Calculated properties

When C_Si + H near the HfO2/Si(001) interface (3.2 Å into the Si from interface 1, the upper (001) face of Si against HfO2) is calculated with HSE06 (remark: one site in one model; a metastable level; this method missed its lab check), the transition level above valence band of Si (0/-1) is 0.66 eV.
When a Si vacancy near the interface of Si3N4 on Si(001) (1.2 Å into the Si from interface 1) is calculated with r²SCAN (remark: one site in one model; one charge is only metastable; the defect moves or rebonds away from this site; includes a wider rearrangement of the stack; its rebonding leaves an atom further out short of a bond; the same calculation in HSE06 missed its lab check), the transition level above valence band of Si (+1/0) is -1.61 eV.
We ran HSE06 on N on Si's site with added H near the interface of SiO2 on Si(001) (model 3) (0.8 Å into the amorphous SiO2 from interface 1) (remark: one site in one model; one charge is only metastable; this method missed its lab check) and found that its transition level above valence band of Si (0/-1) is 1.35 eV.
When H interstitial near the Si2N2O–Si(001) interface (1.0 Å into the Si from interface 1, bonded to 1 Si at charge +1, bonded to 1 Si at charge -1) is calculated with TASK (remark: one site in one model; one charge is only metastable; includes a wider rearrangement of the stack; its depth differs with its charge; the same calculation in HSE06 missed its lab check), the transition level above valence band of Si (+1/-1) is 1.69 eV.